Computed values

Compound & Symmetry & Case & Method & Result \\
\hline
W$_3$SnS$_6$Se$_2$ & Pm & under biaxial strain of +2% in the (001) plane & PBE+D3(BJ) & maximum distance from S to its first-shell neighbors 2.613 angstrom; strain component in the direction normal to (001) -0.827 % \\
Al4PAs2Sb & P3m1 & on the lattice of Ga4PAs2Sb & GFN1-xTB (tight binding) & C44 19.94 GPa; Voigt-Reuss-Hill Poisson ratio ν$_{VRH}$ 0.245; polycrystalline longitudinal sound velocity 4.509 km s⁻¹; v$_t$ (polycrystal) 2.621 km s⁻¹; Debye temperature from elastic wave velocities 296.9 K \\
hcp vanadium & - & - & GGA-PBE & frequency of the lowest Γ-point optical mode (negative values denote imaginary frequencies) -131.7 cm^-1 \\
ScAlO3 & R3c & - & SCAN & computed minimum direct band gap 5.426 eV \\